Calculated properties

Crystal	Space group	Case	Method	Remark	Result
monoclinic zirconium(IV) oxide	#14	defect pair of Al at the Zr position and an O vacancy (AlZr–VO), charge 0, spin 1/2, on the O site with 3 Zr at a mean 2.09 Å, about C1 symmetry, nucleus: O with 1 Al at 1.92 Å and 2 Zr at 2.04 to 2.07 Å, 3.7 Å from the atom with the most spin	PBEsol on HSE06 geometries	the sign means little, as η is near 1	quadrupole coupling eQVzz/h of ¹⁷O 0.56 MHz
alpha-Al2O3	R-3c	Hf on Al's site next to Hf on Al's site, charge 0, spin 1, about Ci symmetry, nucleus: O with 3 Al at 1.83 to 1.98 Å and 1 Hf at 2.08 Å, 2.08 Å from the atom with the most spin, mean of 2 alike	HSE	the ground state is unsure; the sign means little, as η is near 1	quadrupole coupling eQVzz/h of ¹⁷O -2.03 MHz; field-gradient asymmetry η 0.97
monoclinic hafnium(IV) oxide	-	defect pair of N at the O position and Y at the Hf position (NO–YHf), charge +3, spin 1/2, on the O site with 3 Hf at a mean 2.08 Å, about C1 symmetry, nucleus: O with 1 N at 1.34 Å, 2 Hf at 2.20 to 2.49 Å and 1 Y at 2.30 Å, 1.34 Å from the atom with the most spin	r2SCAN on HSE06 geometries	-	quadrupole coupling eQVzz/h of ¹⁷O -11.7 MHz; net spin on the atom (in its Voronoi cell) 0.161 electrons